rev-vdW-DF2 predicts that the band of the O-H stretch of weakly hydrogen-bonded OH bonded to Si (one mode per cell) at the reacting site before the step La-O-H* + Hf(NMe2)4 → La-O-Hf(NMe2)3* + HNMe2 (earlier: LaCp3 binds at O-H and loses Cp as CpH, then H2O replaces the grafted group's Cp with OH, releasing CpH (twice)) on OH-terminated α-cristobalite SiO2(101) with 4.9 single Si-OH groups per nm² (cell area 1.6 nm²) (remark: other bonds also changed, which the equation doesn't show) has a d_avg of the bonds involved in the stretching mode of 0.976 Å.